MgSb₂Te₄ (R-3m, no. 166) was studied in r2SCAN + SOC (remark: The undoped crystal's own electrons and holes change the coefficient by 10 μV/K or more up to 10¹⁸ per cm³ at 600 K and up to 10¹⁹ at 900 K, and the second set's often at heavier doping and lower temperature too. Those values, of which some even have their sign reversed, hang on the gap, and on giving electrons and holes the same relaxation time. r2SCAN usually makes a gap too narrow. HSE06 gives these bands a gap of 0.48 eV), where its intrinsic Scc(600 K) equals 36 uV/K.
Within r2SCAN+rVV10, cubic HfRu(111)/cubic HfB₁₂(111) is found to have a work of separation W_sep of 4.95 J/m² and a V_CPD of -1.34 eV.
The 193Ir Mössbauer spectrum of La₂RhIrGa₄ (Amm2, no. 38) was studied in r²SCAN, where its QS(Ir) equals 4.08 mm/s, its principal EFG component Vzz at the Ir site equals 25.6 ×10²¹ V/m² and its EFG asymmetry parameter η at the Ir site equals 0.44.
Ba12Pt2Ag5 (C2/m) was studied in r²SCAN, where its principal EFG component Vzz at the Pt site equals 3.97 ×10²¹ V/m² and its EFG asymmetry parameter η at the Pt site equals 0.05.
The 193Ir Mössbauer spectrum of Hf₃IrZn₂ (P-3m1, no. 164) was studied in r²SCAN, where its QS(Ir) equals 0.80 mm/s, its principal EFG component Vzz at the Ir site equals 5.16 ×10²¹ V/m² and its EFG asymmetry parameter η at the Ir site equals 0.00.
Within r2SCAN + SOC, VAuGa (P4/nmm, no. 129) is found to have a magnetic anisotropy energy density of 0.039 MJ/m³ and a magnetic anisotropy energy (MAE) of 0.011 meV per magnetic atom.
Within r2SCAN + SOC, MnPd₄Au₄ (I4/mmm, no. 139) is found to have a local orbital moment on Mn for spin quantisation along the c axis of 0.013 μB and a Mn orbital moment for magnetization along the a axis of 0.017 μB.
Within r2SCAN+rVV10, CuHg2GaTe4 (I-42m) is found to have a principal EFG component Vzz at the Hg site of -6.43 ×10²¹ V/m², an EFG asymmetry parameter η at the Hg site of 0.00, an absolute value of eQV_zz/h at the mercury nucleus of 60.1 MHz and a position of the highest-frequency peak in the mercury NQR spectrum of 30.1 MHz.